DFT results

Task: estimate the DFT (r2SCAN) result for an In atom (neighbours O at 2.02, 2.12 and 2.14 Å; H at 1.75 Å; nearest metal Zn at 2.97 Å; 1.75 Å from the defect) at an O vacancy holding one H (charge +1; as H on metal; the missing O was bonded to 2 In and 1 Zn; nearest metals In at 2.1 Å, Zn at 2.5 Å, In at 2.6 Å, Zn at 2.9 Å and Zn at 3.7 Å) in low-density amorphous InGaZnO$_4$ (4.75 g/cm³) (remark: such values missed their lab check, which had only other elements; a learned potential made the glass).
Answer: nuclear quadrupole interaction constant C_Q(¹¹⁵In) -405 MHz and electric field gradient asymmetry parameter 0.35